Calculated properties

## clean Cu$_2$O(111), surface Cu atom (bonded to O, and to Br of the adsorbate; 0.6 Å below the adsorbate-free surface's top heavy atom) beside reacted HBr (split into Br (on Cu) and H (on O)), coverage 0.81 per nm²
r²SCAN on r²SCAN+rVV10 geometries results
remark: another termination may be more stable; the surface is metastable, as it has a lower form; includes a rearrangement of the slab; other products may be lower
Q$_{Bader}$ of Cu (ground state): 0.44 e
final-state partial charge on Cu from Bader analysis, including the charge of the core hole: 1.00 e

## tetragonal BaTiO$_3$ with Pb replacing Ba at the 180° domain wall on (100), with a and b clamped to SrTiO3, charge 0, defect at (0, 0, 0) of the non-polar parent's cell, one defect per 65 Å² of wall
r²SCAN+rVV10 results
shortest bond length of Pb at its most favourable position at the domain wall: 2.56 Å
AIM charge of Pb (Bader partitioning) at its optimal site at the domain wall: 1.42 e
smallest Pb bond length, lower-energy domain: 2.56 Å
q$_{Bader}$(Pb) in the preferred domain: 1.42 e

## a-In–Ga–Zn–O with cation ratio In:Ga:Zn = 1:3:6, O atom (bonded to 1 In, 1 Ga and 2 Zn; 3.31 Å from the defect) at an O vacancy holding one H (charge -1; as H on metal; the missing O was bonded to 1 In, 1 Ga and 2 Zn; nearest metals Zn at 1.5 Å, Ga at 1.7 Å, Zn at 2.0 Å, In at 2.6 Å and Ga at 3.5 Å)
r2SCAN results
remark: not checked against measurements; a learned potential made the glass; metals trap two of the electrons, and in HSE06 such forms are almost never as stable as charge +1; without the cell's charged background, about 0.2 eV higher per unit of positive charge; with the core hole its sign may differ
initial-state O 1s core-level binding energy shift relative to the O average in the defect-free film: 0.42 eV
O 1s BE shift (initial state only, same atom, defective minus pristine): -0.10 eV

## bare Cu(100) surface, Ru atom (bonded to H and 6 C, and to 4 Cu of the surface) of intact adsorbed Ru(EtCp)2, coverage 0.99 per nm²
r²SCAN ΔSCF on r²SCAN+rVV10 geometries results
remark: not checked against measurements; partly dissociated, with a bond stretched by over 18%; less sure for a transition metal in a compound
core-level Ru 3d5/2 binding-energy shift (relative to Ru bonded to 10 C in gaseous Ru(EtCp)2, after adding the adsorbate-free surface's work function): -1.25 eV
initial-state part of the Ru 3d5/2 shift (relative to Ru bonded to 10 C in gaseous Ru(EtCp)2, after adding the adsorbate-free surface's work function): 1.66 eV
final-state (screening) part of the Ru 3d5/2 shift (relative to Ru bonded to 10 C in gaseous Ru(EtCp)2, after adding the adsorbate-free surface's work function): -2.91 eV

## reaction Rh(EtCp)* → Rh* + (EtCp)* on Rh(211)
harmonic transition-state theory on RPBE//rev-vdW-DF2 results
remark: an adsorbate's ring lies on the surface, and has nearly left its metal; an earlier saddle may be higher
log10(k$_f$/s⁻¹) at 200 °C: 5.7
log10(k$_f$/s⁻¹) at 300 °C: 6.9
log10(k$_f$/s⁻¹) at 400 °C: 7.8

## monoclinic Ga$_2$O$_3$, C interstitial, charge +1, spin 1/2, about C1 symmetry, nucleus: Ga with 3 O at 1.82 to 1.86 Å and 1 C at 1.89 Å, 1.89 Å from the atom with the most spin
DD-PBE0 on HSE06 geometries results
remark: this charge is never the stable one; the isotropic part lacks core polarization
A$_{iso}$(⁶⁹Ga): -107 MHz
axial hyperfine coupling constant b of ⁶⁹Ga (with A∥ = a + 2b): 12.2 MHz

## C$_2$H$_4$_ad → 2 CH$_2$_ad on Co/Si-terminated CoSi$_2$(110)
r²SCAN+rVV10//rev-vdW-DF2 results
remark: the same calculation in rev-vdW-DF2 missed its lab check
activation barrier relative to the adsorbed reactant: 1.16 eV
E$_a$,app (from the gas-phase reactant): -0.45 eV

## the gas-phase oxidative addition Pt(CH3)2(CO)2 + NH3 → PtH(CH3)2(NH2)(CO)2
ωB97X-D3(BJ) results
remark: the path may end in a higher isomer of the product
ZPE correction to ΔH$_{rxn}$: 3.6 kJ mol⁻¹